First-principles data

Compound & Symmetry & Case & Method & Remark & Result \\
\hline
β-TaNO & - & (001) plane strained biaxially by +1% & DFT (PBEsol) & - & static dielectric constant 27.3 \\
SrAgZn & Imm2, orthorhombic & - & PET-OMAD-S (machine-learned potential) & - & lowest optical phonon at the zone centre (negative if imaginary) 52.44 cm⁻¹ \\
BaCa$_8$As$_6$ & R$\bar{3}$, rhombohedral & - & DFT-LDA & - & hole mass (harmonic mean over directions) 0.468 m_e \\
AlIn$_2$GaPSb$_3$ & Pm, monoclinic & - & HSE06 hybrid DFT & - & volume 29.7 Å³/atom \\
PbSiCSn & R3m, rhombohedral & - & DFT-LDA & without LO-TO splitting & highest zone-center phonon frequency 786 cm-1 \\
Cu$_3$AlS$_4$ & I$\bar{4}$2m, tetragonal & [001] axis strained by +2.25%, remaining dimensions unchanged & HSE06 hybrid DFT & - & calculated band gap 0.00 eV \\
AuIrO$_2$ & P6$_3$/mmc, hexagonal & - & DFT-LDA & - & elastic constant C33 358.2 GPa; elastic constant C44 19.87 GPa; Poisson's ratio (Hill average) 0.412; longitudinal speed of sound in a polycrystal 4.483 km/s; transverse speed of sound in a polycrystal 1.732 km/s; elastic Debye temperature 251.0 K \\
AuSn$_2$Sb & R$\bar{3}$m, rhombohedral & - & HSE06 hybrid DFT & - & density of states within about 0.2 eV of the Fermi level 0.394 states/eV per atom; mean Fermi velocity 10.98 10⁵ m/s \\